Computed values

When Cu6 Ir1 (space group R-3m) (-0.5% [0001] uniaxial strain) is calculated with r²SCAN, the electronic density of states near the Fermi level (within about 0.2 eV) is 0.382 states/eV per atom, the E_strain is 0.326 meV per atom and the σ_uniaxial (tensile > 0) is -1.451 GPa.
We ran TASK on Au3 In2 Pd3 (space group Pmmm) (-0.5% [001] uniaxial strain) and found that its reflectance at 589 nm is 60.06 %, its refractive index n (λ = 589 nm) is 2.489, its absorption index k at 589 nm is 3.572, its refractive index n (λ = 193 nm) is 1.442 and its absorption index k at 193 nm is 1.725.
We ran r²SCAN on C8 Hf1 Si3 W4 (space group P3m1) ((0001) biaxial strain, ε = +1.5%) and found that its electronic density of states near the Fermi level (within about 0.4 eV) is 0.426 states/eV per atom, its E_strain is 6.721 meV per atom and its mean in-plane stress (negative in compression) is 5.715 GPa.
When Pb3 S1 Te2 (space group P-3m1) is calculated with N12, the E_f is -0.3 eV/atom.